DFT-r2SCAN gives wurtzite AlN with 16.7% Mg and 16.7% Ti on the cation sublattice ((0001) layer biaxially strained by -1%, one quasi-random Al32Mg8Ti8N48 structure, one polar domain) (remark: not checked against measurements) a C11 of 344 GPa, a C12 of 147 GPa, a C13 of 119 GPa, a C33 of 290 GPa and a C44 of 97 GPa.
binary-encounter-Bethe (BEB) theory on Hartree-Fock orbitals with an ωB97M-V threshold gives gaseous ZrF2(NMe2)2 (name: bis(dimethylamido)difluorozirconium) (remark: not checked against measurements; Hartree-Fock's electronic state may differ from DFT's) an electron-impact total ionization cross section (TICS) at 70 eV of 19.8 Å², an electron-impact total ionization cross section (TICS) at 100 eV of 19.9 Å², an electron-impact total ionization cross section (TICS) at 200 eV of 16.6 Å², an electron-impact total ionization cross section (TICS) at 500 eV of 10.1 Å² and an electron-impact total ionization cross section (TICS) at 1000 eV of 6.25 Å².
scalar-relativistic LDA gives an isolated pair of neutral Zr and Ba atoms (lowest electronic state found, head-on collision, by centre-of-mass energy) (remark: not checked against measurements) a distance of closest approach at 1 eV of 2.077 Å, a distance of closest approach at 3 eV of 1.978 Å, a distance of closest approach at 10 eV of 1.786 Å, a distance of closest approach at 30 eV of 1.546 Å, a distance of closest approach at 100 eV of 1.251 Å and a distance of closest approach at 300 eV of 0.972 Å.
DFT-r2SCAN predicts that F-doped amorphous Ga-Zn-O (one F_O, Ga:Zn = 5:1) (net charge +1, twofold-coordinated fluoride, F–Ga distances 1.91 and 1.91 Å) (remark: a learned potential made the glass) has a highest harmonic frequency from a partial Hessian of the defect atoms only of 520 cm⁻¹ and a Bader charge of that F of -0.79 e.
DFT-r2SCAN gives tungsten on the ruthenium site in ruthenium aluminide (Pm-3m) a net Bader charge of tungsten of -0.30 e, a W magnetic moment of 0.0 μ_B, a trace of the relaxation volume tensor of 5.1 Å^3, a minimum W-Ru distance of 2.63 Å and a minimum W-Al distance of 2.65 Å.
DFT-r2SCAN predicts that the Rh/Rh via interface, fcc (111) on both sides, with 7.1 C atoms/nm² at the interface (bottom layer first, close-packed rows kept parallel, leads in twinned orientation) (remark: this method missed its lab check; an idealized interface; it has moments that may be an artifact) has a work of separation along the weakest cleavage plane of 3.78 J/m^2.
rev-vdW-DF2//r²SCAN+rVV10 predicts that the reaction O-H* + Ru(EtCp)2 → O-Ru(EtCp)* + EtCpH (Ru(EtCp)2 = bis(ethylcyclopentadienyl)ruthenium) at a full inhibitor layer of butanethiol (bound by BuSH + OH* → C4H9S* + H2O; 3.1 per nm²) on amorphous Ta2O5 with 4.7×10¹⁴ OH/cm² (supercell area of 1.27 nm²) (remark: not checked against measurements; one patch of a glass that a learned potential made; the slab has a lower form) has a reaction energy to the adsorbed products, relative to the separated reactants of 0.75 eV.
DFT (LDA) gives ZrO2:Sc (Pca2₁, 6.25% cation-site substitution, 1.56% of O sites vacant for charge balance) (biaxially strained (0%) (111) film, single Zr30Sc2O63 SQS, coherent polarization reversal, O-crossing path through Pbcm (cation planes traversed)) (remark: not checked against measurements) a polarization switching barrier of 137.7 meV per formula unit, an energy difference between the reversed and initial states at fixed dopant positions of 1.4 meV per formula unit and a switched charge density along c divided by two (Ps) of 66.4 μC cm⁻².
ωB97M-V//ωB97X-D3(BJ) predicts that the gas-phase ion-pair formation e⁻ + GaCpMe2 → GaCpMe⁺ + CH3⁻ + e⁻ (remark: not checked against measurements) has a thermodynamic threshold (T = 0 K) of 8.39 eV.
DFT-r2SCAN predicts that a Zn atom (neighbours O at 1.93, 1.98, 2.02 and 2.19 Å; H at 1.80 Å; nearest metal Zn at 2.85 Å; 1.8 Å from the defect) at interstitial H (charge 0; as H on metal; nearest metals Zn at 1.8 Å, Zn at 1.8 Å, Ga at 2.4 Å, Ga at 2.7 Å and Zn at 3.0 Å) in In-Ga-Zn oxide (amorphous, 1:3:6 metal atomic ratio) (remark: a learned potential made the glass; the structure isn't a minimum in HSE06; this form is never the stable one in HSE06) has a s-channel spin population in the atom's projector augmented-wave sphere of -0.008 electrons, a spin-up minus spin-down p occupancy of the atom's PAW sphere of -0.003 electrons and a l = 2 spin population in the atom's PAW augmentation sphere of 0.056 electrons.
DFT-r2SCAN predicts that an O atom (bonded to 1 In and 3 Zn at 1.94 to 2.21 Å) in amorphous In-Ga-Zn oxide (In:Ga:Zn = 1:1:4) (defect-free, quenched sample 3) (remark: such values missed their lab check; a learned potential made the glass; the sign means little, as η is near 1) has a C_Q(¹⁷O) of -2.63 MHz and an asymmetry parameter of the nuclear quadrupole interaction of 0.95.
DFT-r2SCAN gives an O atom (bonded to 3 In and 1 Ga; 2.73 Å from the defect) at interstitial H (charge +1; as a hydroxyl; nearest metals In at 2.6 Å, In at 2.6 Å, Zn at 2.8 Å, Ga at 3.0 Å and Ga at 3.0 Å) in reduced-density amorphous InGaZnO4 (ρ = 5.53 g cm⁻³) (remark: such values missed their lab check; a learned potential made the glass) a C_Q(¹⁷O) of -2.43 MHz and an asymmetry parameter of the nuclear quadrupole interaction of 0.18.
ωB97M-V//ωB97X-D3(BJ) gives the gas-phase dissociation Ni(CO)3(N2)⁺ → Ni(CO)2(N2)⁺ + CO (remark: not checked against measurements; far from the other functionals; the double hybrid and the other functionals disagree) a reaction energy for dissociation at 0 K of 0.79 eV.
DFT-PBEsol predicts that the band of the bend of OH bonded to Si (mixed with the Si-O stretch of OH bonded to Si; one mode per cell) at the reacting site before the step O-H* + (O)2HfCl2* → (O)3HfCl* + HCl (earlier: HfCl4 binds at O-H and loses Cl as HCl, then the grafted group loses Cl as HCl to another O-H) on a-SiO2 surface at a coverage of 4.1 OH/nm² (simulation cell of 1.5 nm²) (remark: not checked against measurements; one small patch, and a learned potential made the glass) has an IR band intensity per simulation cell (electric field along the surface normal) of 22 km/mol.
r²SCAN+rVV10 predicts that wurtzite-type AlN with scandium substituted on 33.3% of the cation sites (σ = 0, Al32Sc16N48 SQS (one configuration), homogeneous P reversal, wurtzite → h-BN-like → inverted wurtzite) has a switched charge density along c divided by two (Ps) of 110.5 μC cm⁻², an average anion displacement during polarization switching, measured against the cations of 1.051 Å and an anion effective charge Z_eff averaged over its displacement of -3.02 e.
B2GP-PLYP-D3(BJ)//ωB97X-D3(BJ) predicts that the removal of one oxygen atom from an isolated RhO2 molecule to leave RhO (remark: not checked against measurements) has a BDE at 0 K of 4.77 eV.
r²SCAN+rVV10 gives a surface Mo atom (bonded to 10 Mo, and to O of the adsorbate; 0.2 Å above the adsorbate-free surface's top heavy atom; one of 3 alike) beside intact adsorbed Hf(OMe)4 on bare Mo(110) slab (adsorbed at an areal density of 0.89/nm²) a Mo-Mo bond length (min) of 2.68 Å, a length of the longest molybdenum–molybdenum bond of 3.21 Å and a length of the Mo-O bond to the adsorbed species of 2.14 Å.
DFT-HSE06 predicts that Ag on Ge's site in diamond-cubic Ge (Fd-3m) (net spin 2 μB at charge -1 and 1 μB at charge -2) (remark: the spin is unsure; other motions may carry the capture; such barriers missed their lab check, and real ones can be far lower) has a Marcus hole-capture barrier, q = -2 of 0.70 eV.
transition-state theory on rev-vdW-DF2//r²SCAN+rVV10 predicts that the reaction CoCp2 → Co(C5H5)* + C5H5* (CoCp2 = bis(cyclopentadienyl)cobalt) on Cu(111) (clean surface) (lateral cell area 0.88 nm², under 10 Pa of gas) (remark: this method missed its lab check on sticking probabilities; a higher saddle may lie on the way; an unconfirmed saddle; crowded by its periodic images; the product can fall back, so it assumes a further step that takes 1 s; with estimated vibrations) has a log10 of the site-normalised net rate (s⁻¹) at 150 °C, parallel reactions not considered of -8.6, a log10 of the site-normalised net rate (s⁻¹) at 250 °C, parallel reactions not considered of -7.0, a log10 of the site-normalised net rate (s⁻¹) at 350 °C, parallel reactions not considered of -6.2 and a log10 of the site-normalised net rate (s⁻¹) at 450 °C, parallel reactions not considered of -7.1.
r²SCAN+rVV10 predicts that an unsupported 12-cation-layer (010) slab cleaved from ferroelectric o-ZrO2 (Pca21) (polar axis ∥ c, adsorbate-free) (remark: not checked against measurements) has an E_surf (mean of both faces) of 2.09 J/m^2, a relative energy ΔE referenced to monoclinic P21/c bulk of 326.7 meV per cation, an E(parent bulk) − E(monoclinic P21/c bulk) of 34.8 meV per cation and an abs(E_vac(top face) − E_vac(bottom face)) of 0.00 eV.
DFT-PBEsol gives Na on B's site in BN (F-43m) (charge -2) a Na-N bond length (4 nearest N atoms) of 1.88 Å and a Na–N stretching force constant for the 4 nearest N neighbors of 18.7 eV/Å².
DFT (LDA) gives rutile TiO2 with 1 Be for Ti and 1 O vacancy in 8 formula units (lowest arrangement found, stress-free, space group P1, the ideal rutile cell's axes a ≤ b) (remark: not checked against measurements; undoped rutile TiO2 comes out much too soft; includes local shifts around the defects) a mean polar displacement Δ_Ti along a of 0.003 Å, a site-averaged Ti polar displacement δb of 0.009 Å and an average polar shift of Ti in the c direction of 0.096 Å.
r²SCAN+rVV10 with PBEsol's Born charges and ε∞ predicts that perovskite BaTiO3:Ca (2 Ca_Ba per 8 f.u.) (one stress-free quasi-random supercell, space group: P4mm, pseudocubic axes: a ≤ b ≤ c, single domain, temperature: 0 K, strain: fixed) (remark: this method missed its lab check; the perovskite cell's tilts and polarity may come from its cation order; the cell is polar, so this may be a frozen ferroelectric's response) has a dielectric constant along b between fields of ±1 MV/cm of 192, an induced dielectric polarization P_ind (E ∥ b, 1 MV/cm) of 16.93 μC cm⁻² and a stored energy density ∫E dP from 0 to 1 MV/cm along b of 5.34 J/cm³.
r²SCAN+rVV10 with HSE06 band edges gives interstitial Si in 3R-MoS2 (R3m) (remark: a lower state may be missing; such peaks were too low in GaN) an emission peak energy for radiative hole capture in charge state 0 of 0.58 eV.
LAK predicts that ditungsten boride (I4/mcm) (structure optimized with r2SCAN) (remark: the lattice has imaginary phonons at 295 K in one or more functionals) has a (ρ₀λ)_a, constant mean free path of 9.22 ×10⁻¹⁶ Ω m², a ρλ along the c axis at constant λ of 7.87 ×10⁻¹⁶ Ω m² and a ρλ product (constant mean free path, from the direction-averaged conductivity) of 8.72 ×10⁻¹⁶ Ω m².
CCSD(T)//ωB97X-D3(BJ) gives the Br-loss channel forming SbBr(NH2)⁻ in DEA to gaseous SbBr2(NH2) (remark: not checked against measurements) a thermodynamic threshold (T = 0 K) of 1.27 eV.
optB88-vdW//rev-vdW-DF2 predicts that SiICH2CHCH2 adsorbate on Ni-terminated δ-Ni2Si(100) (lattice axes b < a < c) (remark: the same calculation in rev-vdW-DF2 missed its lab check) has an energy of formation from CH4(g), SiH4(g), HI(g) and H2(g) of -0.15 eV.
HISS gives phosphorus on the nitrogen site in β-silicon nitride (N site with 3 Si ligands, mean bond length 1.74 Å, net spin moment 1 μB when the charge is -1 and 0 μB when it is -2, metastable geometry at charge -2) (remark: one charge is never the lowest (negative U); this method missed its lab check) a (-/2-) thermodynamic transition level above the valence band edge of 5.86 eV and a (-/2-) thermodynamic transition level below the conduction band edge of 0.76 eV.
DFT-HSE06 predicts that a threefold-coordinated Si atom (O_3≡Si•) near the interface of SiO2 on polar 4H-SiC faces (4.6 Å into the amorphous SiO2 from interface 1, the Si face, (0001), of 4H-SiC against SiO2, total charge 0, reaction: Si• + HCl → Si-Cl + H) (remark: one path at one site in one model; a higher saddle may be missing; not checked against measurements) has a relative energy of the transition state (zero: separated neutral dangling bond and HCl gas molecule) of 0.62 eV.
transition-state theory on optB88-vdW//r²SCAN+rVV10 gives H2 adsorbed on Cu2O(100) with 5.6 bridging OH per nm² (a model of copper's native oxide), carrying the product of RuCp2 → C10H9Ru* + H* (by C-H scission, and then H2O leaves to the gas, taking the surface's OH with it) (supercell area of 1.43 nm²) (remark: not checked against measurements; the precursor's own reaction is doubtful) an Arrhenius activation energy for molecular desorption (250 °C) of 0.02 eV, a log10 of the rate constant for non-dissociative desorption in s⁻¹ at 150 °C of 12.3, a log10 of the rate constant for non-dissociative desorption in s⁻¹ at 250 °C of 12.4, a log10 of the rate constant for non-dissociative desorption in s⁻¹ at 350 °C of 12.4 and a log10 of the rate constant for non-dissociative desorption in s⁻¹ at 450 °C of 12.4.
harmonic transition-state theory on optB88-vdW//rev-vdW-DF2 gives the dissociation of adsorbed H2 into 2 H adatoms on Ru(0001) at a Cp coverage of 2.5 nm⁻² (A = 1.59 nm²) (remark: the same calculation in rev-vdW-DF2 missed its lab check on clean surfaces' barriers) a log10(k_rev/s⁻¹) at 300 °C, per site at unit coverages of 4.8 and a log10 of the reactive sticking coefficient at 300 °C, neglecting site blocking by the layer of 0.0.
ωB97M-V//ωB97X-D3(BJ) predicts that the gas-phase dissociation MoCl4(PMe3)2⁻ → MoCl3(PMe3)2 + Cl⁻ (remark: not checked against measurements) has a reaction energy for dissociation at 0 K of 2.46 eV.